Crystal & Case & Theory & Remark & Piezoelectric constant d33,f of a clamped film (along its normal) [pm/V] \\
\hline
w-GaN:Sc with Sc at 16.7% of cation sites & (0001) film, equibiaxial strain 0%, one SQS realization (Ga₄₀Sc₈N₄₈), single polarization domain & DFT-PBEsol & the same calculation in r2SCAN+rVV10 missed its lab check & 3.94 \\